{"formula": "Zn6AgIrBa2", "sg": "Fm-3m, No. 225", "case": "193Ir Mössbauer spectroscopy", "xc": "DFT-r2SCAN", "isomer shift against Ir metal (Ir) [mm/s]": 0.55, "quadrupole splitting (Ir) [mm/s]": 0.00}
{"formula": "CoSr2N2", "sg": "I4/mmm, No. 139", "xc": "DFT-r2SCAN", "elastic constant (C11) [GPa]": 120, "elastic constant (C12) [GPa]": 46.1, "elastic constant (C13) [GPa]": 44.7, "elastic constant (C33) [GPa]": 183, "elastic constant (C44) [GPa]": 32.8, "elastic constant (C66) [GPa]": 54.5}
{"formula": "GeSb2Te4", "sg": "Pbam, No. 55", "xc": "r2SCAN+rVV10", "quadrupole coupling size (Sb) [MHz]": 240, "highest NQR line (Sb) [MHz]": 71.7}
{"formula": "ZnPd2Y8", "sg": "C2/m, No. 12", "xc": "DFT-r2SCAN", "resistivity times mean free path along worst axis [×10⁻¹⁶ Ω m²]": 32.8, "spin polarisation of current [%]": -2}